rhombohedral Mg4Pd2AgAu in R-3m, No. 166
functional: r2SCAN
volume-normalised absorption cross-section of a small spherical particle in water over 400–700 nm: 25 μm²/μm³
volume-normalised absorption cross-section of a small spherical particle in water over 700–1350 nm: 1.3 μm²/μm³